inward diffusion of B at the Al-terminated γ-TiAl(110) surface, indices of the four-atom cell, 1.5 B atoms/nm², from its most stable site up to 2.15 Å deep to that 2.15 to 5 Å deep
functional: RPBE + harmonic transition-state theory on rescaled rev-vdW-DF2 geometries and vibrations
remark: not checked against measurements; a whole plane shifted sideways, so it may depend on the slab's size
log10 of the rate constant in s⁻¹ (200 °C): -10.1
log10 of the rate constant in s⁻¹ (300 °C): -6.1
log10 of the rate constant in s⁻¹ (400 °C): -3.2

inward diffusive transport of F at the mixed Si–Ti termination of Ti$_{5}$Si$_{3}$(0001), 2.1 F nm⁻², initial state: lowest-energy site ≤ 2.15 Å deep, final state: lowest-energy site 2.15–4.3 Å deep
functional: BEEF-vdW + harmonic transition-state theory on rescaled rev-vdW-DF2 geometries and vibrations
remark: not checked against measurements; not fully relaxed
log10 of the rate constant in s⁻¹ (200 °C): -5.6
log10 of the rate constant in s⁻¹ (300 °C): -2.4
log10 of the rate constant in s⁻¹ (400 °C): -0.2

outward diffusion of F at the Ti(0001) surface, 1.9 F atoms/nm², from its most stable site up to 2.15 Å deep to that on the surface
functional: RPBE + harmonic transition-state theory on rescaled rev-vdW-DF2 geometries and vibrations
remark: not checked against measurements; magnetic, but relaxed without spin
log10 of the rate constant in s⁻¹ (200 °C): 11.6
log10 of the rate constant in s⁻¹ (300 °C): 11.9
log10 of the rate constant in s⁻¹ (400 °C): 12.0

hydrogen in-diffusion at Rh(100), weakest-bound adatom at 15.5 H/nm² coverage (9 per cell), other adatoms staying on the surface, most stable site within 2.15 Å of the surface → most stable site at 2.15–4.3 Å depth, tunneling neglected
functional: rev-vdW-DF2 + harmonic transition-state theory
remark: not checked against measurements
log10 of the rate constant in s⁻¹ (200 °C): 7.9
log10 of the rate constant in s⁻¹ (300 °C): 8.7
log10 of the rate constant in s⁻¹ (400 °C): 9.3

a-SiC:H with 42 at.% H (modeled as Si$_{40}$C$_{44}$H$_{60}$), reaction Si-CH3 + CH3OH → Si-OCH3 + CH4 of one molecule with one Si-CH3 bond, attack at Si in 4-fold C coordination, breaking a typical 1.86 Å bond to C, which has 3 H and 1 Si nearest neighbors and bond angles of 107°, 113° and 114° with that bond
functional: transition-state theory on r2SCAN+rVV10
remark: not checked against measurements; the glass is a bond-switching model; may be several orders of magnitude too high; no tunnelling or back reaction
log10 of the rate constant in s⁻¹ (once the molecule is beside the bond, 25 °C): -29.2
log10 of the rate per bond in s⁻¹ (in equilibrium with the gas at 1 bar, 25 °C): -44.1

F ingress at the Al-terminated (100) face of NiAl, most weakly bound F adatom at a coverage of 4.5 atoms/nm² (3 per cell), the rest remaining adsorbed, from its most stable surface site to its most stable subsurface site within 2.15 Å of the surface
functional: rev-vdW-DF2 + harmonic transition-state theory
remark: not checked against measurements; metastable, as a structure with another adatom moved lies lower; the saddle leads to a state with another adatom moved
log10 of the rate constant in s⁻¹ (200 °C): -32.9
log10 of the rate constant in s⁻¹ (300 °C): -24.9
log10 of the rate constant in s⁻¹ (400 °C): -19.3

GeSe$_{2}$ in non-crystalline form, reaction Ge-Se + H2S → Ge-SH + H-Se of one molecule with one Ge-Se bond, attack on Ge bonded to 4 Se, cleaving one 2.38 Å bond to Se that bridges 2 Ge at 81°, site chosen for low product energy
functional: transition-state theory on r2SCAN+rVV10
remark: not checked against measurements; a learned potential made the glass; may be several orders of magnitude too high; no tunnelling or back reaction
log10 of the rate constant in s⁻¹ (once the molecule is beside the bond, 25 °C): -9.1
log10 of the rate per bond in s⁻¹ (in equilibrium with the gas at 1 bar, 25 °C): -9.8

F out-diffusion at Si-terminated ZrSi$_{2}$(021), with c < a < b, 4.9 fluorine atoms per square nanometre adsorbed (3 per cell), the most weakly bound one diffusing from its most stable site between 2.58 and 5.16 Å deep to its most stable site up to 2.58 Å deep, the others staying on the surface
functional: r2SCAN+rVV10 + harmonic transition-state theory on rescaled rev-vdW-DF2 geometries and vibrations
remark: not checked against measurements; the saddle leads to a state with another adatom moved
log10 of the rate constant in s⁻¹ (200 °C): 6.7
log10 of the rate constant in s⁻¹ (300 °C): 7.8
log10 of the rate constant in s⁻¹ (400 °C): 8.6

outward diffusion of C at the Ru(10-11) surface, 1.5 C atoms/nm², from its most stable site up to 2.15 Å deep to that on the surface
functional: BEEF-vdW + harmonic transition-state theory on rescaled rev-vdW-DF2 geometries and vibrations
remark: the same calculation in rev-vdW-DF2 missed its lab check
log10 of the rate constant in s⁻¹ (200 °C): 12.7
log10 of the rate constant in s⁻¹ (300 °C): 12.7
log10 of the rate constant in s⁻¹ (400 °C): 12.8

inward diffusion of F at the Si-terminated C49-TiSi$_{2}$(021) surface, axes a < c < b, 1.2 F atoms/nm², from its most stable site on the surface to that up to 2.37 Å deep
functional: BEEF-vdW + harmonic transition-state theory on rescaled rev-vdW-DF2 geometries and vibrations
remark: not checked against measurements; the real surface would probably be partly covered by its own adatoms
log10 of the rate constant in s⁻¹ (200 °C): -23.6
log10 of the rate constant in s⁻¹ (300 °C): -17.3
log10 of the rate constant in s⁻¹ (400 °C): -12.8

inward diffusion of H at the Mo(100) surface, 1.3 H atoms/nm², from its most stable site on the surface to that up to 2.15 Å deep, no tunneling
functional: r2SCAN+rVV10 + harmonic transition-state theory on rescaled rev-vdW-DF2 geometries and vibrations
remark: the same calculation in rev-vdW-DF2 missed its lab check; rough, as the saddle is mainly a motion of other atoms
log10 of the rate constant in s⁻¹ (200 °C): -2.4
log10 of the rate constant in s⁻¹ (300 °C): 0.3
log10 of the rate constant in s⁻¹ (400 °C): 2.2

amorphous La2O3, reaction La-O + H2 → La-H + H-O of one molecule with one La-O bond, at one 2.39 Å bond picked for a low transition state and for a low product, with the attacked La bonded to 6 O, and the leaving O to 3 La at angles of 105° and 106° to the bond
functional: transition-state theory on r2SCAN+rVV10
remark: not checked against measurements; a learned potential made the glass; the search is unsure in glasses with a metal; the attacked bond doesn't fully break; no tunnelling or back reaction
log10 of the rate constant in s⁻¹ (once the molecule is beside the bond, 400 °C): 12.0
log10 of the rate per bond in s⁻¹ (in equilibrium with the gas at 1 bar, 400 °C): 4.8
log10 of the rate constant in s⁻¹ (once the molecule is beside the bond, 900 °C): 12.2
log10 of the rate per bond in s⁻¹ (in equilibrium with the gas at 1 bar, 900 °C): 5.6

MgSiO$_{3}$ in non-crystalline form, reaction Mg-O + H2 → Mg-H + H-O of one molecule with one Mg-O bond, at one representative 1.99 Å Mg–O bond, attacked Mg coordinated by 5 O, leaving O by 1 Si and 2 Mg at 121° and 145° to that bond
functional: transition-state theory on r2SCAN+rVV10
remark: not checked against measurements; a learned potential made the glass; other bonds change too; the search is unsure in glasses with a metal; the attacked bond doesn't fully break; a higher saddle may lie on the way; no tunnelling or back reaction
log10 of the rate constant in s⁻¹ (once the molecule is beside the bond, 400 °C): -0.9
log10 of the rate per bond in s⁻¹ (in equilibrium with the gas at 1 bar, 400 °C): -9.2
log10 of the rate constant in s⁻¹ (once the molecule is beside the bond, 900 °C): 4.7
log10 of the rate per bond in s⁻¹ (in equilibrium with the gas at 1 bar, 900 °C): -2.5

silicon-rich hydrogenated amorphous silicon nitride (SiN:H) with 13% H (modelled as Si52N56H16), reaction Si-H + HBr → Si-Br + H2 of one molecule with one Si-H bond, at one 1.48 Å bond picked as typical, with the attacked Si bonded to 1 H, 2 N and 1 Si, and the leaving H to 1 Si
functional: transition-state theory on r2SCAN+rVV10
remark: not checked against measurements; the glass is a bond-switching model; other bonds change too; may be several orders of magnitude too high; the highest of 3 saddles; the molecule is no longer intact at the start; rough, as the saddle's unstable mode wasn't resolved; a higher saddle may lie on the way; no tunnelling or back reaction
log10 of the rate constant in s⁻¹ (once the molecule is beside the bond, 25 °C): -19.2

outward migration of C at the FM Ni(111) surface, 2.1 C atoms/nm², from the most stable subsurface site within 2.15 Å of the surface to the most stable surface site
functional: BEEF-vdW + harmonic transition-state theory on rescaled rev-vdW-DF2 geometries and vibrations
remark: the same calculation in rev-vdW-DF2 missed its lab check
log10 of the rate constant in s⁻¹ (200 °C): 0.3
log10 of the rate constant in s⁻¹ (300 °C): 2.5
log10 of the rate constant in s⁻¹ (400 °C): 4.1

SrTiO$_{3}$ in non-crystalline form, reaction Sr-O + NH3 → Sr-NH2 + H-O of one molecule with one Sr-O bond, at one 2.79 Å bond picked as typical, with the attacked Sr bonded to 8 O, and the leaving O to 3 Ti and 2 Sr at angles of 75°, 83°, 88° and 161° to the bond
functional: transition-state theory on r2SCAN+rVV10
remark: not checked against measurements; a learned potential made the glass; other bonds change too; the search is unsure in glasses with a metal; the attacked bond doesn't fully break; no tunnelling or back reaction
log10 of the rate constant in s⁻¹ (once the molecule is beside the bond, 400 °C): 10.1
log10 of the rate per bond in s⁻¹ (in equilibrium with the gas at 1 bar, 400 °C): -7.6
log10 of the rate constant in s⁻¹ (once the molecule is beside the bond, 900 °C): 11.6
log10 of the rate per bond in s⁻¹ (in equilibrium with the gas at 1 bar, 900 °C): -2.3